With r2SCAN+D4, we obtain for the (100) facet of Ba$_2$Si$_3$O$_8$ in P2$_1$/c (t$_{film}$ = 12.4 Å) an electron affinity (EA) of 1.02 eV.

With HSE06, we obtain for a (100) slab of ZrS (ca. 9 Å thick) a theoretical energy gap of 0.00 eV.

Calculations on Ti4NiAg in P4/mmm with MACE-MPA-0 (machine-learned potential) yield an elastic stiffness constant C$_{44}$ of 78.40 GPa, a Hill-averaged Poisson ratio of 0.328, a longitudinal sound velocity v$_l$ (polycrystalline) of 5.744 km/s, a v$_t$ (polycrystal) of 2.904 km/s and a Θ$_D$ (elastic) of 384.6 K.

With v2-sregTM, we obtain for the (10$\bar{1}$0) facet of YbCuBi in P6$_3$mc (t$_{film}$ = 11.9 Å) a workfunction of 4.12 eV.

Calculations on the (0001) facet of Nb$_3$C$_2$ in R$\bar{3}$c (t$_{film}$ = 15.0 Å) with LDA (remark: doubtful: it includes the strain energy of another functional's geometry) yield a surface energy γ of 3.55 J/m^2.

Calculations on Sn$_3$TeSe$_8$ in R$\bar{3}$m with r2SCAN (remark: doubtful: it includes the strain energy of another functional's geometry) yield a formation enthalpy of -0.30 eV atom⁻¹.

With HLE17, we obtain for neutral H at an interstitial site (H$_{i}$) in TlHgInCl$_6$ in P312 (simulation box of 27 atoms) a total spin magnetic moment of the cell of 1 Bohr magnetons and a largest on-site spin moment of 0.467 Bohr magnetons.

With HSE06, we obtain for ordered Ba$_{2.5}$Sr$_{0.5}$S$_2$O in C2/m an electron band mass of 0.50 m_e.

Calculations on a neutral Ti vacancy (V$_{Ti}$) in Ti$_2$Ta$_5$ in I4/mmm (simulation box of 35 atoms) with PBEsol yield an electronic DOS in a window of about ±0.4 eV centered on the Fermi energy of 1.267 states/eV per atom.

Calculations on the (100) facet of D1a TiCu$_4$ (t$_{film}$ = 11.6 Å) with r2SCAN yield a surface energy γ of 2.26 J/m^2.

Calculations on the (001) surface of Sr3Au4Cu2 in C2/m (8.4 Å film) with optB88-vdW (remark: doubtful) yield an electronic DOS in a window of about ±0.2 eV centered on the Fermi energy of 0.364 states/eV per atom.

With PET-MAD-S 1.6 (machine-learned potential), we obtain for the (010) facet of LaY$_5$Sb$_6$ in C2/m (t$_{film}$ = 19.6 Å) a surface energy γ of 1.14 J/m^2.

With HSE06, we obtain for a neutral Zr vacancy (V$_{Zr}$) (14-fold site) in ScZr$_4$N in P$\bar{1}$ (simulation box of 36 atoms) an electronic DOS in a window of about ±0.4 eV centered on the Fermi energy of 0.686 states/eV per atom.

With HSE06, we obtain for Y substituting for Mo in MoP in P3m1 (1 in 18) an electronic DOS in a window of about ±0.4 eV centered on the Fermi energy of 0.334 states/eV per atom.

Calculations on Cu substituting for Au in Ti6PtAu in Pm-3 (1 in 4) with HSE06 (remark: doubtful: it includes the strain energy of another functional's geometry) yield a substitution energy of 1.49 eV.

Calculations on Ge on the Al site (Ge$_{Al}$) in La$_4$AlSn$_3$ in Pmm2 (1/4 substitution) with LDA (remark: doubtful: it includes the strain energy of another functional's geometry) yield a substitution energy of -0.87 eV.

With TASK, we obtain for Te substituting for I in a sheet of AcFI2 (1 in 18) a workfunction of 6.14 eV.

With HSE06, we obtain for the (110) facet of ScTe in P4/nmm (t$_{film}$ = 14.1 Å) an electronic DOS in a window of about ±0.2 eV centered on the Fermi energy of 0.362 states/eV per atom.

Calculations on a free-standing 2D crystal of Hf$_3$SnS$_8$ in P2/m (number of layers: 1) with r2SCAN+rVV10 yield an electron affinity (EA) of 5.56 eV.

Calculations on the (10$\bar{1}$0) facet of Hf$_3$IrAl$_3$Si$_2$ in P$\bar{6}$2m (t$_{film}$ = 22.7 Å) with PBEsol yield a surface energy γ of 1.73 J/m^2.

With r2SCAN, we obtain for Mg$_2$GaSbN$_4$ in Pmc2$_1$ a lattice constant a of 6.597 angstrom, a lattice parameter b of 5.861 angstrom, a lattice constant c of 5.354 angstrom, a D$_{calc}$ of 4.750 g/cm^3, a mean nearest-neighbour distance of 1.974 angstrom and an average distance d$_{avg}$ from Sb to the 4 nearest atoms of 2.006 angstrom.

With PBEsol, we obtain for Zr$_2$Co$_2$Ni in Immm an electronic DOS in a window of about ±0.4 eV centered on the Fermi energy of 1.147 states/eV per atom.

With HSEsol+SOC, we obtain for the (100) facet of PtSnSe in Pca2$_1$ (t$_{film}$ = 12.5 Å) (remark: doubtful: it includes the strain energy of another functional's geometry) a surface energy γ of 1.17 J/m^2.

Calculations on Zr3RuLi2 in P4/mmm with r2SCAN yield an incompressibility of 81 GPa.

With WC, we obtain for a (110) film of MgPd2Cu (about 11 Å thick, with Al for the outermost Cu) an electronic DOS in a window of about ±0.2 eV centered on the Fermi energy of 0.369 states/eV per atom.

Calculations on the (100) facet of Sr$_3$BiS$_4$ in I4/mmm (t$_{film}$ = 12.0 Å) with PBEsol yield a workfunction of 3.18 eV.

Calculations on Cd on the Al site (Cd$_{Al}$) in ordered ZrIn$_{0.5}$Al$_{0.5}$ in P4/mmm (1/8 substitution) with HSE06 yield an electronic DOS in a window of about ±0.4 eV centered on the Fermi energy of 0.524 states/eV per atom.

With r2SCAN+rVV10, we obtain for Cu$_2$ZrSSeTe in C2/m a reciprocal of the direction-averaged inverse hole effective mass of 0.316 m_e.

With MACE-MPA-0 (machine-learned potential), we obtain for As on the Te site (As$_{Te}$) (site 4 of 4) in TaV$_3$Te$_8$ in P$\bar{6}$m2 (1/24 substitution) (remark: doubtful: it includes the strain energy of another functional's geometry) a substitution energy of 0.27 eV.

Calculations on WAs in I4$_1$md with r2SCAN yield an electronic DOS in a window of about ±0.2 eV centered on the Fermi energy of 0.591 states/eV per atom and a mean Fermi speed of 4.289 10⁵ m/s.

With LDA, we obtain for the (11-20) surface of Sc2SbS in R3m (5.6 Å film) a theoretical energy gap of 0.00 eV.

Measurements on V2O3 (hexagonal, R-3c) find a formation enthalpy of -1218.8 kJ/mol (298 K). Calculations on bixbyite V$_2$O$_3$ with PBEsol yield a formation enthalpy of -2.27 eV atom⁻¹.